Calculated properties

HSE gives a (0 1 0)-oriented surface of MoNiSi (Pnma) (9.0 Å film) a vacuum work function of 4.68 eV.

vdW-DF2 gives a (1 0 0)-oriented surface of B$_2$Fe$_2$N$_3$Y$_3$ (I4/mmm) (5.1 Å film) a net magnetization of 0.28 μB per atom.